DFT results

Formula & Symmetry & System & Functional & Remark & E$_{form}$ [eV atom⁻¹] \\
\hline
Al$_3$GaO$_6$ & Cm, no. 8 & - & DFT-PBEsol & doubtful: it includes the strain energy of another functional's geometry & -2.80 \\
AlGaAs2 & Ima2 & - & PW91 & doubtful: it includes the strain energy of another functional's geometry & -0.43 \\
PdAuSi$_2$ & Cmcm, no. 63 & - & PET-OMat-S (machine-learned potential) & doubtful: it relaxed to a cell whose proportions differ from the given one's by over 8% & -0.09 \\
SnIn$_3$Ag$_3$Sb & Pm, no. 6 & - & PET-OMAD-S (machine-learned potential) & - & 0.02 \\
Zn$_5$S$_3$Se$_2$ & R3m, no. 160 & - & PBE+D3(BJ) & doubtful: it includes the strain energy of another functional's geometry & -0.77 \\
NbCuO$_3$ & R$\bar{3}$, no. 148 & - & PBE+D2 & doubtful: it includes the strain energy of another functional's geometry & -1.91 \\
Al$_2$Ga$_3$InP$_2$As$_4$ & P1, no. 1 & P1 order with 36% unlike pairs & DFT-PBE & doubtful: it includes the strain energy of another functional's geometry & -0.40 \\
Ti$_4$GeC$_3$ & P$\bar{4}$3m, no. 215 & - & revTPSS & doubtful: it includes the strain energy of another functional's geometry & 0.03 \\
PbSi$_3$C$_2$Ge$_2$ & P3m1, no. 156 & - & DFT-r2SCAN & doubtful: it includes the strain energy of another functional's geometry & 0.19 \\
CuAlO2 & P4/mmm & - & DFT-r2SCAN & doubtful: it includes the strain energy of another functional's geometry & -1.46 \\
TiCdCl$_6$ & R$\bar{3}$m, no. 166 & - & DFT-PBE & doubtful: it includes the strain energy of another functional's geometry & -1.39 \\
Cu$_3$Si$_4$O$_{12}$ & Im$\bar{3}$, no. 204 & - & r2SCAN+rVV10 & doubtful: it includes the strain energy of another functional's geometry & -2.04 \\
In$_2$B$_3$As$_5$ & Imm2, no. 44 & - & DFT-r2SCAN & - & 0.05 \\
PbSiAs2 & P3m1 & - & DFT-PBEsol & - & 0.26 \\
Mo$_3$WZrHf & R3m, no. 160 & - & DFT-r2SCAN & doubtful: it includes the strain energy of another functional's geometry & -0.14 \\
AlLiPBr & P6$_3$mc, no. 186 & - & DFT-PBEsol & - & -0.22 \\
Pt$_4$S$_3$Se$_5$ & P3m1, no. 156 & P3m1 order with 12% unlike pairs & rev-vdW-DF2 & - & -0.40 \\
Zn$_2$SnMgO$_4$ & P3m1, no. 156 & - & SevenNet-l3i5 (machine-learned potential) & - & -1.57 \\
Mg3In2GeO8 & Cm & - & SevenNet-0 (machine-learned potential) & - & -2.11 \\
Er12Fe2In3 & I4/mmm & - & DFT-PBE & - & -0.23 \\
AlGa$_2$NAs$_2$ & Cm, no. 8 & - & MS2 & doubtful: it includes the strain energy of another functional's geometry & -0.40 \\
Al$_2$B$_2$N$_3$P & Amm2, no. 38 & - & DFT-PBEsol & - & -0.53 \\
Al$_4$NiPt$_2$Co & Pm, no. 6 & - & DFT-PBEsol & - & -0.78 \\
V$_5$K$_2$O$_{10}$ & P1, no. 1 & - & PBE+U & - & -2.45 \\